Simulation summary

When HgAlSBr (Cm) is calculated with DFT (PBEsol), the hole mass (harmonic mean over directions) is 0.799 m_e. When Ag2PAsO6 (P-1) is calculated with TASK (remark: doubtful), the hole mass (harmonic mean over directions) is 2.764 m_e. When MgScIrSn (F-43m) is calculated with DFT-LDA, the hole mass (harmonic mean over directions) is 0.466 m_e. When Zn₂In₂O₅ (R3m, rhombohedral) is calculated with r2SCAN meta-GGA, the hole mass (harmonic mean over directions) is 1.928 m_e. When YAgOTe (R3̄m, rhombohedral) is calculated with r2SCAN meta-GGA, the hole mass (harmonic mean over directions) is 0.482 m_e. We ran optB88-vdW on YLuInF7 (Amm2) and found that its hole mass (harmonic mean over directions) is 3.938 m_e. We ran r2SCAN meta-GGA on SrCa₄O₅ (C2/m, monoclinic) and found that its hole mass (harmonic mean over directions) is 0.889 m_e. When SrCa3Cl8 (Pm-3m) is calculated with r2SCAN meta-GGA, the hole mass (harmonic mean over directions) is 0.989 m_e. When Ga₂AlAs₃ (C222₁, orthorhombic) is calculated with DFT-LDA, the hole mass (harmonic mean over directions) is 0.131 m_e, the shear modulus (Hill average) is 44.74 GPa, the Young's modulus (Hill average) is 111.7 GPa, the Poisson's ratio (Hill average) is 0.248 and the Vickers hardness (empirical estimate) is 6.756 GPa. We ran rMS-RPBEl on TiSiO₄ (Pnc2, orthorhombic) and found that its hole mass (harmonic mean over directions) is 1.459 m_e. When Au₄Se₄BrCl₃ (P1, triclinic) is calculated with DFT-LDA, the hole mass (harmonic mean over directions) is 1.369 m_e. We ran DFT (PBEsol) on Ca₃AsIBr₂ (P4/mmm, tetragonal) and found that its hole mass (harmonic mean over directions) is 0.320 m_e, its shear modulus (Hill average) is 22.84 GPa, its Young's modulus (Hill average) is 56.56 GPa, its elastic constant C11 is 83.03 GPa and its elastic constant C12 is 9.35 GPa. We ran r2SCAN meta-GGA on Hf₂N₂S (P6₃/mmc, hexagonal) and found that its hole mass (harmonic mean over directions) is 0.446 m_e. We ran DFT (PBEsol) on VBiO₅ (C2/c, monoclinic) (remark: doubtful) and found that its hole mass (harmonic mean over directions) is 3.238 m_e. When SrAsH (P2₁/m, monoclinic) is calculated with MGGAC, the hole mass (harmonic mean over directions) is 0.352 m_e. When Na₂Be₂AsP (Imma, orthorhombic) is calculated with DFT (PBEsol), the hole mass (harmonic mean over directions) is 0.317 m_e, the shear modulus (Hill average) is 34.84 GPa, the Young's modulus (Hill average) is 84.56 GPa, the highest zone-centre vibration of the computed cell is 568.9 cm⁻¹, the energy of mixing from NaBeP and NaBeAs in the P4/nmm structure is 1.074 meV/atom and the Poisson's ratio (Hill average) is 0.213.